Calculations on Ti2MnF9 [P-3m1] with r²SCAN yield an a-axis lattice constant of 5.580 Å and a c-axis length of 6.827 Å.
With GGA-PBEsol, we obtain for the (100) surface of Ba8La [I4/mmm] (12.6 Å film) an electron work function of 2.44 eV.
With GGA-PBEsol, we obtain for Ta3Nb4Mo [Im-3m] a density of states within about 0.4 eV of the Fermi energy of 1.241 states/eV per atom, a highest phonon frequency at q = 0 for the cell used in the calculation of 211.8 cm-1 and a mixing energy relative to Ta3Mo5 and Ta3Nb5 in the Im-3m structure of 12.07 meV atom⁻¹.
With HSE, we obtain for a (11-20) slab of Nb4GaC2P [P-6m2] (thickness t = 6.4 Å) an electron work function of 3.67 eV.
Calculations on H6CoN2Cl2 [Imma] with MS-PBEl yield a largest local magnetic moment (spin contribution) of 0.928 μ_B.
Calculations on Co3NiCu2 [P-6m2] with EAM (force field) yield a lowest zone-center optical phonon frequency (negative if imaginary) of 61.14 cm-1.
Calculations on a (100) slab of Au4InSnSb2 [I4/mmm] (thickness t = 11.3 Å) with HSE yield an electron work function of 4.52 eV.
Calculations on a Hg dopant on a Ga site (site 3 of 4) in Ga4Al3N5P2 [Cm] (site fraction 1/8) with GGA-PBEsol yield a calculated E_LUMO − E_HOMO of 0.000 eV.
Calculations on the (100) surface of CaTl2Br4 [C2/m] (6.1 Å film) with HSE yield a valence band maximum below the vacuum level of 6.84 eV.
Calculations on neutral S on the Ag site in CsMgAgS2 [Cmme] (30-atom host supercell) with r²SCAN yield an average outward displacement of the defect's nearest neighbors of 0.101 Å and a largest displacement of a host atom of 0.186 Å.
Calculations on a (010) slab of CsAuS [Cmcm] (thickness t = 8.4 Å) with HISS yield a calculated lowest direct band-gap energy E_dir of 2.863 eV.
With r²SCAN+SOC, we obtain for a (110) slab of TiFeCoGa [F-43m] (thickness t = 4.1 Å) (remark: doubtful) a density of states within about 0.2 eV of the Fermi energy of 0.782 states/eV per atom, a largest local magnetic moment (spin contribution) of 2.321 μ_B and a maximum magnitude of the site-projected orbital moment of 0.059 μ_B.